compound  symmetry  case  theory  remark  result
U3Si2C2  I4/mmm  -  optB88-vdW  -  electronic density of states near the Fermi level (within about 0.2 eV) 1.520 states/eV per atom; electron spin polarization in an energy window around E_F 55.50 %; largest on-site spin moment 1.501 Bohr magnetons
NbMn2Te6  C2/m  -  HSE06  -  electronic density of states near the Fermi level (within about 0.2 eV) 0.489 states/eV per atom; electron spin polarization in an energy window around E_F 19.72 %; largest on-site spin moment 3.858 Bohr magnetons
Nb5Mn  Cmmm  -  LAK  -  electronic density of states near the Fermi level (within about 0.2 eV) 0.927 states/eV per atom
Ti6CoPt  I4/mmm  (001)-plane biaxial strain: +2%, cell clamped out of plane  MS-PBEl  doubtful: the average over energy may be far from the value at the Fermi level itself, and can even change the other way  electronic density of states near the Fermi level (within about 0.2 eV) 1.264 states/eV per atom
NiGaGe2O6  R3  -  TM  -  electronic density of states near the Fermi level (within about 0.2 eV) 0.252 states/eV per atom; electron spin polarization in an energy window around E_F -24.09 %; largest on-site spin moment 1.567 Bohr magnetons
Ag2Cu2Zn  R-3m  -  r2SCAN  -  electronic density of states near the Fermi level (within about 0.2 eV) 0.270 states/eV per atom
Au3In  Pmmn  -  LDA  -  electronic density of states near the Fermi level (within about 0.2 eV) 0.306 states/eV per atom
SnZrMoSe6  P3m1  -  r²SCAN+rVV10  -  electronic density of states near the Fermi level (within about 0.2 eV) 0.226 states/eV per atom
Ti2GaN MAX phase  -  -  AM05  -  electronic density of states near the Fermi level (within about 0.2 eV) 0.408 states/eV per atom
Ta5Zr2  I4/mmm  -  r2SCAN  -  electronic density of states near the Fermi level (within about 0.2 eV) 1.309 states/eV per atom
Pt6AgAu  P4/mmm  +3% (001) biaxial strain  LDA  -  electronic density of states near the Fermi level (within about 0.2 eV) 0.908 states/eV per atom; mean in-plane normal stress in the tension-positive convention 5.460 GPa
Ti5Ga2  C2/m  -  PBEsol  -  electronic density of states near the Fermi level (within about 0.2 eV) 0.989 states/eV per atom
Cr6GaGe  Pm-3  -  r²SCAN-L  -  electronic density of states near the Fermi level (within about 0.2 eV) 0.780 states/eV per atom
V3RhPt4  Amm2  -  OFR2  -  electronic density of states near the Fermi level (within about 0.2 eV) 1.032 states/eV per atom
Fe7Co  Pmmm  cell parameters taken from Fe7Pt  rVV10  -  electronic density of states near the Fermi level (within about 0.2 eV) 0.808 states/eV per atom; electron spin polarization in an energy window around E_F 16.85 %; largest on-site spin moment 2.657 Bohr magnetons; magnetocrystalline anisotropy energy (positive for an easy axis) -0.002 meV per atom; magnetocrystalline anisotropy energy density (positive for an easy axis) -0.029 MJ/m³; orbital contribution to the magnetic moment of the most magnetic element 0.064 Bohr magnetons
yttrium hypocarbide electride  -  +0.75% (10-10) biaxial strain  r2SCAN  -  electronic density of states near the Fermi level (within about 0.2 eV) 0.764 states/eV per atom; mean Fermi velocity ⟨v_F⟩ 2.278 10⁵ m/s; strain energy per atom 1.067 meV per atom; mean in-plane normal stress in the tension-positive convention 1.018 GPa